First-principles data

Ca5Ge2As6 in Pbam | r2SCAN + spin-orbit coupling | r2SCAN band gap with spin-orbit coupling 0.18 eV
PbCuO2Cl in Cmcm, #63 | r2SCAN + spin-orbit coupling | r2SCAN band gap with spin-orbit coupling 0.73 eV
ordered TlBr0.25Cl0.75 in Pmmm, #47 | r2SCAN + spin-orbit coupling | r2SCAN band gap with spin-orbit coupling 1.56 eV
MgS2 in Pa-3, #205 | r2SCAN + spin-orbit coupling | r2SCAN band gap with spin-orbit coupling 2.81 eV